Simulation summary

Calculations on RhIn3 (P42/mnm, No. 136) with SevenNet-0 (machine-learned potential) yield a volume per atom of 23.0 Å3/atom.

With PET-OMat-S (machine-learned potential), we obtain for Ni3Cd3Te4 (Pm, No. 6) a volume per atom of 23.9 Å3/atom.